DFT results

crystal  symmetry  system  theory  remark  result
KAsOF4  P2_1/c  conduction-band electrons  HSE06 + SOC  -  absolute Seebeck coefficient S(T = 600 K) at doping level N = 1e+18 cm⁻³ -552 μV/K; absolute Seebeck coefficient S(T = 600 K) at doping level N = 1e+19 cm⁻³ -355 μV/K; absolute Seebeck coefficient S(T = 600 K) at doping level N = 1e+20 cm⁻³ -169 μV/K; absolute Seebeck coefficient S(T = 600 K) at doping level N = 1e+21 cm⁻³ -44 μV/K
Ba3Sc2O5S  P4/mmm  valence-band holes  HSE06 + SOC  -  absolute Seebeck coefficient S(T = 600 K) at doping level N = 1e+18 cm⁻³ 679 μV/K; absolute Seebeck coefficient S(T = 600 K) at doping level N = 1e+19 cm⁻³ 481 μV/K; absolute Seebeck coefficient S(T = 600 K) at doping level N = 1e+20 cm⁻³ 289 μV/K; absolute Seebeck coefficient S(T = 600 K) at doping level N = 1e+21 cm⁻³ 127 μV/K
Rb2SiS3  C2/m  electrons  r2SCAN + SOC  -  absolute Seebeck coefficient S(T = 600 K) at doping level N = 1e+18 cm⁻³ -601 μV/K; absolute Seebeck coefficient S(T = 600 K) at doping level N = 1e+19 cm⁻³ -403 μV/K; absolute Seebeck coefficient S(T = 600 K) at doping level N = 1e+20 cm⁻³ -213 μV/K; absolute Seebeck coefficient S(T = 600 K) at doping level N = 1e+21 cm⁻³ -62 μV/K
YScN2  R-3m  valence-band holes  HSE06 + SOC  -  absolute Seebeck coefficient S(T = 600 K) at doping level N = 1e+18 cm⁻³ 591 μV/K; absolute Seebeck coefficient S(T = 600 K) at doping level N = 1e+19 cm⁻³ 395 μV/K; absolute Seebeck coefficient S(T = 600 K) at doping level N = 1e+20 cm⁻³ 211 μV/K; absolute Seebeck coefficient S(T = 600 K) at doping level N = 1e+21 cm⁻³ 72 μV/K
Sr4BiAsO  I4mm  valence-band holes  HSE06 + SOC  -  absolute Seebeck coefficient S(T = 600 K) at doping level N = 1e+18 cm⁻³ 510 μV/K; absolute Seebeck coefficient S(T = 600 K) at doping level N = 1e+19 cm⁻³ 313 μV/K; absolute Seebeck coefficient S(T = 600 K) at doping level N = 1e+20 cm⁻³ 128 μV/K; absolute Seebeck coefficient S(T = 600 K) at doping level N = 1e+21 cm⁻³ 48 μV/K
Ca3In2As4  Pnnm  valence-band holes  HSE06 + SOC  -  absolute Seebeck coefficient S(T = 600 K) at doping level N = 1e+18 cm⁻³ 445 μV/K; absolute Seebeck coefficient S(T = 600 K) at doping level N = 1e+19 cm⁻³ 256 μV/K; absolute Seebeck coefficient S(T = 600 K) at doping level N = 1e+20 cm⁻³ 116 μV/K; absolute Seebeck coefficient S(T = 600 K) at doping level N = 1e+21 cm⁻³ 52 μV/K
K2Zr(BO3)2  R-3m  conduction-band electrons  HSE06 + SOC  -  absolute Seebeck coefficient S(T = 600 K) at doping level N = 1e+18 cm⁻³ -596 μV/K; absolute Seebeck coefficient S(T = 600 K) at doping level N = 1e+19 cm⁻³ -398 μV/K; absolute Seebeck coefficient S(T = 600 K) at doping level N = 1e+20 cm⁻³ -209 μV/K; absolute Seebeck coefficient S(T = 600 K) at doping level N = 1e+21 cm⁻³ -69 μV/K
filled skutterudite CeFe4P12  Im-3  electrons  r2SCAN + SOC  The undoped crystal's own electrons and holes change the coefficient by 10 μV/K or more up to 10¹⁸ per cm³ at 300 K, up to 10²⁰ at 600 K and up to 10²¹ at 900 K, and the second set's often at heavier doping and lower temperature too. Those values, of which some even have their sign reversed, hang on the gap, and on giving electrons and holes the same relaxation time. r2SCAN usually makes a gap too narrow; The electrons are so heavy that they may hop rather than move in bands, which the calculation assumes  absolute Seebeck coefficient S(T = 600 K) at doping level N = 1e+18 cm⁻³ 431 μV/K; absolute Seebeck coefficient S(T = 600 K) at doping level N = 1e+19 cm⁻³ 452 μV/K; absolute Seebeck coefficient S(T = 600 K) at doping level N = 1e+20 cm⁻³ -91 μV/K; absolute Seebeck coefficient S(T = 600 K) at doping level N = 1e+21 cm⁻³ -257 μV/K
CuMg2GaS4  I-42m  conduction-band electrons  r2SCAN + SOC  -  absolute Seebeck coefficient S(T = 600 K) at doping level N = 1e+18 cm⁻³ -408 μV/K; absolute Seebeck coefficient S(T = 600 K) at doping level N = 1e+19 cm⁻³ -218 μV/K; absolute Seebeck coefficient S(T = 600 K) at doping level N = 1e+20 cm⁻³ -81 μV/K
CdSO4 (cadmium sulphate)  Cmcm  valence-band holes  HSE06 + SOC  -  absolute Seebeck coefficient S(T = 600 K) at doping level N = 1e+18 cm⁻³ 721 μV/K; absolute Seebeck coefficient S(T = 600 K) at doping level N = 1e+19 cm⁻³ 523 μV/K; absolute Seebeck coefficient S(T = 600 K) at doping level N = 1e+20 cm⁻³ 331 μV/K; absolute Seebeck coefficient S(T = 600 K) at doping level N = 1e+21 cm⁻³ 164 μV/K
RbErO2  R-3m  valence-band holes  r2SCAN + SOC  -  absolute Seebeck coefficient S(T = 600 K) at doping level N = 1e+18 cm⁻³ 838 μV/K; absolute Seebeck coefficient S(T = 600 K) at doping level N = 1e+19 cm⁻³ 640 μV/K; absolute Seebeck coefficient S(T = 600 K) at doping level N = 1e+20 cm⁻³ 443 μV/K; absolute Seebeck coefficient S(T = 600 K) at doping level N = 1e+21 cm⁻³ 251 μV/K
cubic nickel diphosphide  -  valence-band holes  r2SCAN + SOC  The undoped crystal's own electrons and holes change the coefficient by 10 μV/K or more up to 10²⁰ per cm³ at 300 K, up to 10²⁰ at 600 K and up to 10²¹ at 900 K, and the second set's often at heavier doping and lower temperature too. Those values hang on the overlap, and on giving electrons and holes the same relaxation time. r2SCAN can close a real gap. HSE06 gives these bands no gap  absolute Seebeck coefficient S(T = 600 K) at doping level N = 1e+18 cm⁻³ 100 μV/K; absolute Seebeck coefficient S(T = 600 K) at doping level N = 1e+19 cm⁻³ 102 μV/K; absolute Seebeck coefficient S(T = 600 K) at doping level N = 1e+20 cm⁻³ 117 μV/K; absolute Seebeck coefficient S(T = 600 K) at doping level N = 1e+21 cm⁻³ 100 μV/K
Sr2SiSe2S2  P2_1/m  conduction-band electrons  HSE06 + SOC  -  absolute Seebeck coefficient S(T = 600 K) at doping level N = 1e+18 cm⁻³ -580 μV/K; absolute Seebeck coefficient S(T = 600 K) at doping level N = 1e+19 cm⁻³ -383 μV/K; absolute Seebeck coefficient S(T = 600 K) at doping level N = 1e+20 cm⁻³ -194 μV/K; absolute Seebeck coefficient S(T = 600 K) at doping level N = 1e+21 cm⁻³ -82 μV/K
HfZrO4  P4/nbm  holes  HSE06 + SOC  -  absolute Seebeck coefficient S(T = 600 K) at doping level N = 1e+18 cm⁻³ 885 μV/K; absolute Seebeck coefficient S(T = 600 K) at doping level N = 1e+19 cm⁻³ 687 μV/K; absolute Seebeck coefficient S(T = 600 K) at doping level N = 1e+20 cm⁻³ 489 μV/K; absolute Seebeck coefficient S(T = 600 K) at doping level N = 1e+21 cm⁻³ 292 μV/K
Ag2SeO4 (silver selenate)  Fddd  valence-band holes  HSE06 + SOC  -  absolute Seebeck coefficient S(T = 600 K) at doping level N = 1e+18 cm⁻³ 818 μV/K; absolute Seebeck coefficient S(T = 600 K) at doping level N = 1e+19 cm⁻³ 620 μV/K; absolute Seebeck coefficient S(T = 600 K) at doping level N = 1e+20 cm⁻³ 421 μV/K; absolute Seebeck coefficient S(T = 600 K) at doping level N = 1e+21 cm⁻³ 222 μV/K
Sr3CaTi4O12  C2  valence-band holes  r2SCAN + SOC  -  absolute Seebeck coefficient S(T = 600 K) at doping level N = 1e+18 cm⁻³ 807 μV/K; absolute Seebeck coefficient S(T = 600 K) at doping level N = 1e+19 cm⁻³ 608 μV/K; absolute Seebeck coefficient S(T = 600 K) at doping level N = 1e+20 cm⁻³ 410 μV/K; absolute Seebeck coefficient S(T = 600 K) at doping level N = 1e+21 cm⁻³ 215 μV/K